{"compound": "two-layer pseudowollastonite (CaSiO3)", "expt.": "static permittivity = 6.82 (α, ceramic, at microwave frequency)", "method": "r2SCAN meta-GGA", "static dielectric constant": 9.1}